Calculated properties

formula & space group & method & result \\
\hline
Mn2RuSi & Pmm2 & DFT (r2SCAN) & ωp 2.63 eV; root mean square (RMS) electron velocity on the Fermi surface 2.52 ×10⁵ m/s; ρ0λ product 20.4 ×10⁻¹⁶ Ω m²; ωp,min 1.32 eV; maximum plasma frequency 3.21 eV; resistivity × MFP along the best axis 13.7 ×10⁻¹⁶ Ω m² \\
Ho2Au & Pnma & DFT (r2SCAN) & ωp 2.58 eV; root mean square (RMS) electron velocity on the Fermi surface 2.81 ×10⁵ m/s; ρ0λ product 22.6 ×10⁻¹⁶ Ω m²; ωp,min 2.29 eV; maximum plasma frequency 2.77 eV; resistivity × MFP along the best axis 18.9 ×10⁻¹⁶ Ω m² \\
La2Pt7Al12 & P-6 & DFT (r2SCAN) & ωp 3.34 eV; root mean square (RMS) electron velocity on the Fermi surface 5.53 ×10⁵ m/s; ρ0λ product 25.6 ×10⁻¹⁶ Ω m²; ωp,min 2.02 eV; maximum plasma frequency 5.03 eV; resistivity × MFP along the best axis 12.0 ×10⁻¹⁶ Ω m² \\
Te3Se & P4/mmm & r2SCAN+rVV10 & ωp 10.17 eV; root mean square (RMS) electron velocity on the Fermi surface 14.7 ×10⁵ m/s; ρ0λ product 7.08 ×10⁻¹⁶ Ω m²; ωp,min 9.97 eV; maximum plasma frequency 10.27 eV; resistivity × MFP along the best axis 6.98 ×10⁻¹⁶ Ω m² \\
ScMgFe4 & F-43m & DFT (r2SCAN) & ωp 3.88 eV; root mean square (RMS) electron velocity on the Fermi surface 3.78 ×10⁵ m/s; ρ0λ product 16.8 ×10⁻¹⁶ Ω m²; degree of transport spin polarisation 65 % \\
Y2Cu6Al & P-3m1 & DFT (r2SCAN) & ωp 4.39 eV; root mean square (RMS) electron velocity on the Fermi surface 5.24 ×10⁵ m/s; ρ0λ product 15.0 ×10⁻¹⁶ Ω m²; ωp,min 4.13 eV; maximum plasma frequency 4.87 eV; resistivity × MFP along the best axis 13.0 ×10⁻¹⁶ Ω m² \\
Y4Au9Al13 & P-6m2 & DFT (r2SCAN) & ωp 3.75 eV; root mean square (RMS) electron velocity on the Fermi surface 5.32 ×10⁵ m/s; ρ0λ product 19.9 ×10⁻¹⁶ Ω m²; ωp,min 3.06 eV; maximum plasma frequency 4.84 eV; resistivity × MFP along the best axis 12.1 ×10⁻¹⁶ Ω m² \\
Ta6CoAs2 & P-62m & DFT (r2SCAN) & ωp 3.33 eV; root mean square (RMS) electron velocity on the Fermi surface 2.93 ×10⁵ m/s; ρ0λ product 14.1 ×10⁻¹⁶ Ω m²; ωp,min 3.11 eV; maximum plasma frequency 3.74 eV; resistivity × MFP along the best axis 10.7 ×10⁻¹⁶ Ω m² \\
Sr3Pt8Ga & R3m & DFT (r2SCAN) & ωp 3.59 eV; root mean square (RMS) electron velocity on the Fermi surface 5.22 ×10⁵ m/s; ρ0λ product 21.0 ×10⁻¹⁶ Ω m²; ωp,min 3.37 eV; maximum plasma frequency 3.69 eV; resistivity × MFP along the best axis 19.4 ×10⁻¹⁶ Ω m² \\
Fe2IrSi & P4mm & DFT (r2SCAN) & ωp 4.46 eV; root mean square (RMS) electron velocity on the Fermi surface 5.50 ×10⁵ m/s; ρ0λ product 15.4 ×10⁻¹⁶ Ω m²; ωp,min 3.64 eV; maximum plasma frequency 4.81 eV; resistivity × MFP along the best axis 13.5 ×10⁻¹⁶ Ω m² \\
Cu2AuIn & Pmmn & DFT (r2SCAN) & ωp 8.13 eV; root mean square (RMS) electron velocity on the Fermi surface 11.6 ×10⁵ m/s; ρ0λ product 9.02 ×10⁻¹⁶ Ω m²; ωp,min 7.70 eV; maximum plasma frequency 8.62 eV; resistivity × MFP along the best axis 8.16 ×10⁻¹⁶ Ω m² \\
La2Ir2Ag & Immm & DFT (r2SCAN) & ωp 3.69 eV; root mean square (RMS) electron velocity on the Fermi surface 4.38 ×10⁵ m/s; ρ0λ product 18.0 ×10⁻¹⁶ Ω m²; ωp,min 3.39 eV; maximum plasma frequency 4.09 eV; resistivity × MFP along the best axis 14.4 ×10⁻¹⁶ Ω m² \\